- (001)-oriented YCu₆Au₆ surface (Immm): RPBE O adsorption energy (RPBE) 0.68 eV, RPBE-calculated adsorption energy E_ads for CO -0.47 eV, E_ads(O) − E_ads(CO) (RPBE) 1.15 eV
- TaNbS (P4/nmm), (001) surface, slab: large: RPBE O adsorption energy (RPBE) 1.42 eV
- (100)-oriented MnNiRh₂Ga₂ surface (Immm), slab: large: RPBE (remark: relaxed again to a c axis 7% longer than its try's) O adsorption energy (RPBE) -0.38 eV
- gamma′-Cu₃Al: RPBE (remark: +0.07 eV on another face) O adsorption energy (RPBE) 0.29 eV
- Na2PtCuSn2 (Cccm), (010) surface: RPBE O adsorption energy (RPBE) 0.08 eV, RPBE-calculated adsorption energy E_ads for CO -0.25 eV, E_ads(O) − E_ads(CO) (RPBE) 0.33 eV
- (100)-oriented Ni₃ZnN surface (Pm3̄m): RPBE O adsorption energy (RPBE) 0.41 eV, RPBE-calculated adsorption energy E_ads for CO -1.70 eV, E_ads(O) − E_ads(CO) (RPBE) 2.10 eV
- (011)-oriented Pt₈AlGe₇ surface (Pm), slab: large: RPBE O adsorption energy (RPBE) 0.41 eV, RPBE-calculated adsorption energy E_ads for CO -0.56 eV, E_ads(O) − E_ads(CO) (RPBE) 0.97 eV